compound; theory; remark; energy change on dissociation at 0 K [eV]
gas-phase dissociation Mo(SiMe3)F5⁻ (in loosely held pieces) → Mo(SiMe3)F4⁻ + F; ωB97M-V//ωB97X-D3(BJ); "not checked against measurements; spin-contaminated; lacks the spin-orbit correction"; 4.55